When the initial uptake of tetraisopropoxohafnium after the inhibitor bis(dimethylamino)dimethylsilane (100 Pa; a layer with a one-molecule gap in each cell wherever it stays) on clean Cu(111) vs. amorphous SiO2 with 4.1 OH/nm² (precursor at 10 Pa) is calculated with transition-state theory on optB88-vdW//r2SCAN+rVV10 (no better than guessing on published processes) (remark: r2SCAN+rVV10 missed its lab check on sticking probabilities; first steps on ideal surfaces, not a film's selectivity; one patch of a glass that a learned potential made; the limits are for a further step that takes 1 s or no time; the slab has a lower form; this approach missed its lab check on selectivity; uptake on Cu(111) may be too high; uptake on SiO2 may be too high), the lower limit of log10 of the uptake rate on Cu(111) over that on SiO2 (250 °C) is -1.0, the lower limit of log10 of the uptake rate on Cu(111) over that on SiO2 (350 °C) is -2.1, the upper limit of log10 of the uptake rate on Cu(111) over that on SiO2 (250 °C) is 0.0 and the upper limit of log10 of the uptake rate on Cu(111) over that on SiO2 (350 °C) is -0.1.